Calculated properties

Q: What does optB88-vdW//rev-vdW-DF2 give for SiH3CH3 adsorbed on Ru/Si-terminated CsCl-type RuSi(110) precovered with 14.4 Si per nm² (0.97 nm² cell) (remark: the same calculation in rev-vdW-DF2 missed its lab check on clean surfaces)?
A: The surface binding energy of the adsorbate, Eb (negative if bound) is -0.37 eV.

Task: estimate the r2SCAN result for the (Si_B–S_N) defect complex in BN (boron nitride) (space group F-43m, no. 216) (charge 0, atom: S with 3 B at 1.78 to 1.79 Å and 1 Si at 2.12 Å, part of the defect).
Answer: ground-state Bader charge of S -1.43 e

Q: What does r²SCAN ΔSCF give for the (Li_i–Au_Si) defect complex in c-elemental silicon (charge -2, atom: Au with 4 Si at 2.33 to 2.40 Å and 1 Li at 2.40 Å, part of the defect) (remark: such values missed their lab check, which had only other elements; the reference defect: the ground state's spin is unsure; one k-point can split like atoms by about 0.3 eV; the frozen core may make Au's shifts too large; less sure, as charge may have moved towards the hole)?
A: The Au 4f BE shift referenced to the gold-on-silicon defect with charge -1 is -0.88 eV and the final-state component of the Au 4f CLS (vs. Au_Si with q = -1) is 0.02 eV.

Task: estimate the LAK result for CaAg2 (space group Imma) (remark: not checked against measurements).
Answer: areal ballistic conductance for transport normal to the (111) plane 0.531 ×10¹⁵ S/m² and mean ballistic G/A, averaged over all planes 0.495 ×10¹⁵ S/m²